Simulation summary

DD-PBE0 on HSE06 geometries predicts that a Be dopant on a C site in 4H-SiC (#186) (4H polytype, charge -1, spin 1/2, on the quasi-cubic site of C, about Cs symmetry, nucleus: C with 4 Si at 1.88 to 1.92 Å, 3.08 Å from the atom with the most spin, mean of 2 alike) has an isotropic HFCC for ¹³C of 25.2 MHz, a dipolar ¹³C hyperfine coupling constant T (A∥ = a$_{iso}$ + 2T) of 8.53 MHz and a spin density integrated over the atom's Voronoi cell of 0.080 electrons. DD-PBE0 on HSE06 geometries gives substitutional N complexed with substitutional B in C (#227) (charge -1, spin 1/2, about Cs symmetry, nucleus: C with 3 C at 1.48 Å, with the most spin) an isotropic HFCC for ¹³C of 186 MHz, a dipolar ¹³C hyperfine coupling constant T (A∥ = a$_{iso}$ + 2T) of 60.2 MHz and a spin density integrated over the atom's Voronoi cell of 0.506 electrons.